Relaxed structures from a DFT study of W substituting for Ni at the coincidence interface of NiAl(110) with O-terminated α-quartz SiO2(0001)

They can include metastable forms and reference structures, such as a clean host or a free molecule. Learned potentials proposed many of the starting structures, and made any amorphous part.

A slab (Al92Ni91O96Si40W, net moment 0.9 μB), relaxed in r2SCAN with the first 54 atoms held:
320
Lattice="8.5906 0 0 0 20.2483 0 0 0 36.5" pbc="T T F"
Si 1.721 12.199 15.049
O 2.204 10.683 15.067
Si 1.805 7.101 15.336
Si 5.924 9.851 15.316
Si 1.688 17.089 15.341
Si 6.051 14.707 15.378
Si 6.151 19.43 15.353
Si 1.35 2.234 15.541
Si 5.831 4.633 15.468
O 5.475 0.411 16.125
O 1.165 8.38 16.137
O 6.087 8.532 16.229
O 5.422 11.062 16.289
O 6.557 13.489 16.318
O 2.344 15.921 16.283
O 1.01 3.581 16.354
O 2.326 6.003 16.386
O 5.229 15.69 16.383
O 0.728 17.831 16.438
O 6.41 18.176 16.367
O 6.87 3.853 16.504
Al 2.36 9.73 16.47
O 1.416 0.973 16.603
O 4.889 5.296 16.65
O 1.46 12.817 16.575
Al 8.49 4.444 17.481
Al 3.287 5 17.531
Al 5.874 12.322 17.498
Al 5.809 16.915 17.548
Al 3.006 16.685 17.829
Al 0.069 16.781 17.811
Al 0.117 0.612 17.944
Al 2.833 0.674 17.907
Al 5.644 0.659 17.853
Al 0.334 8.46 17.875
Al 0.188 12.48 17.932
Al 2.891 12.56 17.924
Ni 1.487 14.754 17.912
Al 5.774 8.43 17.958
Ni 4.417 14.513 18.017
Ni 7.367 14.653 18.017
Al 5.869 4.613 18.116
Ni 4.17 10.477 18.078
Ni 1.561 18.764 18.133
Ni 7.201 18.951 18.122
Ni 7.101 2.482 18.219
Ni 1.925 3.15 18.195
Ni 1.363 6.28 18.234
Ni 4.206 18.799 18.171
Ni 4.3 2.659 18.31
Ni 7.466 6.517 18.319
Ni 7.521 10.481 18.267
Ni 2.962 8.428 18.371
Ni 1.549 10.507 18.466
O 3.62 18.617 6.502
O 4.514 12.817 6.594
O 8.094 16.004 6.605
O 0.291 10.148 6.721
O 0.008 0.394 6.843
O 4.613 2.854 6.845
O 8.557 5.292 6.85
O 4.348 7.27 6.87
O 5.251 11.876 7.677
O 0.922 4.362 7.765
O 5.014 16.924 7.787
O 0.912 19.725 7.816
O 5.273 1.83 7.907
O 0.965 9.303 7.918
Si 7.527 16.323 8.05
Si 3.85 18.122 8.015
O 5.217 6.63 8.068
Si 4.05 12.869 8.143
Si 8.335 10.337 8.232
O 6.293 17.475 8.171
Si 8.288 0.369 8.429
Si 4.067 2.82 8.366
Si 8.297 5.2 8.44
Si 3.971 7.627 8.402
O 2.628 12.287 8.579
O 6.916 9.771 8.678
O 6.962 14.954 8.743
O 2.582 17.402 8.699
O 2.621 2.279 8.757
O 7.057 4.423 9.072
O 2.669 7.04 9.105
O 4.365 9.041 9.066
O 0.115 11.643 9.105
O 4.423 14.099 9.107
O 8.555 17.044 9.089
O 4.404 19.229 9.069
O 7.017 19.919 9.058
O 0.129 1.601 9.385
O 4.448 3.98 9.424
O 0.093 6.423 9.422
Si 5.734 9.573 9.749
Si 1.529 12.128 9.747
Si 5.807 14.618 9.796
Si 1.384 17.335 9.763
Si 5.695 19.639 9.929
Si 1.565 2.075 9.953
Si 5.846 4.387 10.131
Si 1.427 6.998 10.13
O 5.404 10.953 10.512
O 1.347 13.518 10.524
O 1.288 18.725 10.61
O 5.353 0.792 10.682
O 1.102 8.477 10.688
O 5.47 15.913 10.69
O 1.327 3.461 10.762
O 5.669 5.838 10.816
O 6.234 8.461 10.814
O 2.007 10.987 10.79
O 6.306 13.432 10.78
O 1.713 16.149 10.815
O 2.147 0.959 10.963
O 5.999 18.515 11.058
O 6.157 3.275 11.268
O 1.823 5.999 11.357
Si 1.655 9.666 11.635
Si 5.829 12.111 11.555
Si 1.589 14.736 11.551
Si 6.063 7.13 11.69
Si 5.788 17.074 11.746
Si 1.778 19.814 11.689
Si 5.725 1.824 11.849
Si 1.515 4.524 11.953
O 3.014 9.156 12.33
O 2.978 14.537 12.372
O 7.461 6.893 12.469
O 7.064 11.631 12.46
O 4.531 12.421 12.476
O 0.285 14.746 12.534
O 3.07 19.316 12.513
O 7.15 16.767 12.577
O 4.381 2.006 12.743
O 0.518 10.003 12.728
O 4.487 17.106 12.73
O 0.58 20.116 12.729
O 6.929 1.28 12.767
O 0.125 4.592 12.814
O 4.872 7.339 12.763
O 2.749 4.112 12.926
Si 3.886 13.626 13.338
Si 3.948 8.472 13.431
Si 8.174 15.881 13.443
Si 8.122 11.024 13.493
Si 3.876 18.369 13.533
Si 8.121 0.66 13.641
Si 8.047 5.869 13.561
Si 3.683 3.058 13.72
O 0.822 16.733 14.042
O 4.851 9.607 14.132
O 5.101 14.36 14.113
O 5.176 19.107 14.118
O 0.358 12.251 14.18
O 0.23 1.899 14.435
O 0.664 6.548 14.374
O 4.873 3.827 14.5
O 2.901 13.115 14.499
O 6.825 5.527 14.576
O 3.068 7.731 14.569
O 7.354 10.218 14.659
O 7.588 19.859 14.744
O 2.797 2.309 14.84
O 7.402 15.331 14.755
O 2.925 17.975 14.787
Ni 7.177 16.69 19.718
Ni 4.48 12.614 19.77
Ni 7.213 12.616 19.83
Ni 4.452 16.678 19.78
Ni 7.221 0.531 19.923
Al 0.119 14.621 19.905
Al 2.966 14.635 19.874
Al 5.851 14.645 19.903
Ni 1.526 16.649 19.853
Ni 1.516 0.435 19.988
Ni 4.359 0.491 19.991
Al 0.157 2.538 19.96
Ni 7.339 4.527 20.025
Ni 4.3 4.552 20.02
Al 5.812 6.528 20.039
Al 2.99 6.611 20.006
Ni 7.272 8.548 19.998
Al 5.837 10.587 19.979
Ni 1.553 12.592 20.017
Al 0.063 18.696 19.989
Al 5.8 18.74 19.993
Al 5.795 2.544 20.127
Ni 1.556 4.577 20.136
Ni 4.519 8.579 20.128
Al 2.92 18.686 20.061
Al 2.912 2.478 20.175
Al 0.156 6.57 20.216
Ni 1.479 8.592 20.245
Al 0.077 10.594 20.236
Al 3.061 10.556 20.166
Ni 1.548 14.63 21.888
Ni 7.243 14.642 21.927
Ni 4.417 14.651 21.902
Al 0.072 16.652 21.905
Al 2.978 16.652 21.912
Al 5.834 16.668 21.912
Al 0.077 0.469 21.999
Al 2.943 0.456 22.044
Al 5.825 0.474 22.014
Ni 7.284 2.496 22.024
Al 0.081 12.636 22.01
Al 3.019 12.628 21.992
Al 5.822 12.632 21.955
Ni 1.49 18.676 22.026
Ni 4.405 18.677 22.008
Ni 7.244 18.69 22.014
Ni 1.482 2.493 22.086
Ni 4.387 2.5 22.086
Al 0.104 4.527 22.112
Al 2.961 4.531 22.119
Al 5.829 4.519 22.069
Ni 4.408 6.535 22.054
Ni 7.231 6.52 22.095
Ni 1.587 6.561 22.134
Al 3 8.566 22.13
Al 5.865 8.557 22.104
Ni 1.571 10.602 22.131
Ni 4.457 10.591 22.105
Ni 7.204 10.617 22.105
Al 0.075 8.569 22.155
Ni 1.542 16.665 23.93
Ni 1.508 0.487 24.048
Ni 4.4 0.482 24.026
Ni 7.252 0.468 24.036
Ni 1.562 12.606 24.018
Ni 7.226 12.62 24.037
Al 0.112 14.64 23.952
Al 2.967 14.643 23.951
Al 5.823 14.646 23.968
Ni 4.404 16.677 23.982
Ni 7.242 16.66 23.991
Al 0.089 18.691 24.028
Al 2.959 18.697 24.022
Al 5.819 18.689 24.038
Al 0.083 2.511 24.098
Al 2.951 2.502 24.088
Al 5.84 2.495 24.096
Ni 1.527 4.544 24.143
Ni 4.412 4.504 24.125
Al 0.1 6.55 24.128
Al 2.994 6.544 24.145
Al 5.821 6.538 24.136
Ni 4.422 8.562 24.128
Al 0.096 10.597 24.094
Al 2.988 10.593 24.101
Al 5.837 10.603 24.122
Ni 4.417 12.613 24.082
Ni 7.254 4.532 24.152
Ni 1.537 8.573 24.16
Ni 7.26 8.57 24.153
Al 0.166 16.669 25.948
Al 2.96 0.472 26.035
Al 0.1 12.621 25.992
Ni 1.552 14.626 25.991
Ni 4.342 14.675 25.954
Ni 7.307 14.665 25.951
Al 2.932 16.678 25.996
Al 0.089 0.473 26.051
Al 5.824 0.455 26.069
Ni 1.53 2.499 26.101
Ni 4.378 2.49 26.115
Ni 7.268 2.504 26.12
Al 2.967 4.526 26.14
Ni 1.565 6.563 26.128
Ni 7.239 6.553 26.139
Al 2.99 8.585 26.134
Al 5.819 8.58 26.141
Ni 1.528 10.589 26.096
Ni 4.41 10.604 26.085
Ni 7.263 10.605 26.104
Al 2.995 12.609 26.103
Al 5.798 16.626 26.077
Ni 1.54 18.718 26.057
Ni 4.388 18.69 26.084
Ni 7.244 18.67 26.06
Al 5.815 4.523 26.167
Al 0.109 4.553 26.175
Ni 4.399 6.558 26.199
Al 0.101 8.546 26.185
Al 5.782 12.7 26.193
Ni 1.485 12.635 27.92
Ni 7.345 12.597 27.941
Ni 5.862 14.691 27.943
Ni 7.426 16.687 27.876
Ni 1.554 0.488 27.957
Ni 4.345 0.455 28.012
Ni 7.266 0.452 28.012
Ni 1.498 16.625 28.04
Ni 4.248 16.633 28.004
Al 5.816 2.465 28.133
Ni 1.563 4.492 28.064
Ni 7.248 4.499 28.134
Ni 0.116 6.478 28.108
Ni 1.576 8.634 28.086
Ni 7.234 8.648 28.09
Ni 4.389 8.66 28.072
Al 0.058 14.575 28.073
Al 3.022 14.55 28.078
Al 0.115 18.745 28.115
Al 0.11 2.492 28.208
Al 2.962 2.513 28.224
Ni 4.362 4.586 28.151
Al 5.902 6.636 28.246
Al 5.841 10.649 28.154
Al 0.119 10.65 28.215
Al 2.958 10.675 28.158
W 5.801 18.597 28.197
Al 2.944 18.68 28.195
Al 2.88 6.586 28.27
Al 5.92 16.359 29.714
Al 0.104 8.007 29.79
Al 5.803 0.273 29.925
Al 5.818 4.429 29.993
Al 0.007 16.591 29.976
